1. ZrIn$_{2}$ [No. 70]: r²SCAN DOS within ~0.2 eV of E$_{F}$ 1.005 states/eV per atom, ħω_p (directional average) 3.768 eV, bulk resistivity × MFP, directional mean 14.12 10⁻¹⁶ Ω m²
2. AgCu$_{5}$ [No. 47]: r²SCAN DOS within ~0.2 eV of E$_{F}$ 0.278 states/eV per atom
3. Ca$_{4}$AuCu [No. 97], -2% biaxial strain in the (001) plane: r²SCAN DOS within ~0.2 eV of E$_{F}$ 0.657 states/eV per atom, E$_{strained}$ − E$_{unstrained}$ 5.715 meV per atom, average in-plane stress (σ$_{xx}$ + σ$_{yy}$)/2 (tensile > 0) -1.586 GPa
4. LaIrGe$_{2}$Si [No. 107]: HSE06 DOS within ~0.2 eV of E$_{F}$ 0.250 states/eV per atom
5. TiPt$_{3}$ [No. 139]: HSE12s DOS within ~0.2 eV of E$_{F}$ 0.365 states/eV per atom, average band velocity magnitude at E$_{F}$ 5.221 10⁵ m/s
6. ScRhAu2 [P4/mmm]: optB88-vdW DOS within ~0.2 eV of E$_{F}$ 0.178 states/eV per atom
7. HfZnBi [I4/mmm], on the lattice of TiZnBi: PBEsol DOS within ~0.2 eV of E$_{F}$ 0.412 states/eV per atom
8. VTi2Se6 [R-3]: HSE06+D3(BJ) DOS within ~0.2 eV of E$_{F}$ 0.217 states/eV per atom, spin polarisation in the vicinity of the Fermi level 48.44 %, max. atomic spin moment m$_{s}$ 1.625 Bohr magnetons
9. HfAu$_{5}$Al$_{4}$ [No. 123], on the lattice of HfIr5Al4: LDA (VWN) DOS within ~0.2 eV of E$_{F}$ 0.359 states/eV per atom
10. HfZrMoCu [No. 216], on the lattice of HfZrMoIr: optB88-vdW DOS within ~0.2 eV of E$_{F}$ 0.708 states/eV per atom, average band velocity magnitude at E$_{F}$ 4.203 10⁵ m/s
11. FeB-type ZrGe: OFR2 DOS within ~0.2 eV of E$_{F}$ 0.252 states/eV per atom
12. Mn$_{3}$Ni [No. 221]: HSE06 (remark: doubtful: a missing or small moment may come from starting with too little spin, or none) DOS within ~0.2 eV of E$_{F}$ 0.589 states/eV per atom